Simulation summary

We ran transition-state theory on r2SCAN+rVV10 on the reaction OH* + aniline → NHPh* + H2O (surface group's replacement) on hydroxylated TiO₂ (anatase) (001), 4.7 terminal OH/nm^2 (1.28 nm² cell) (remark: not checked against measurements; the barrier may be largely the molecule's release from another site; the products lie above the transition state) and found that its log10 k (s⁻¹) for barrier crossing from the adsorbed state, 100 °C is -0.8, its log10 k (s⁻¹) for barrier crossing from the adsorbed state, 200 °C is 2.1, its log10 k (s⁻¹) for barrier crossing from the adsorbed state, 300 °C is 4.0 and its log10 k (s⁻¹) for barrier crossing from the adsorbed state, 400 °C is 5.3.
We ran r2SCAN+rVV10 on P21/c-phase HfO₂ with 3.12% of the cation sites taken by Gd and 1.56% of the anion sites taken by F (stress-free, one quasi-random Hf31GdO63F cell) and found that its effective coordination number of Gd is 6.9, its average bond distance of Gd to its bonded neighbors is 2.265 Å, its effective coordination number of Hf is 6.7, its average bond distance of Hf to its bonded neighbors is 2.127 Å, its effective coordination number of O is 3.4 and its average bond distance of O to its bonded neighbors is 2.130 Å.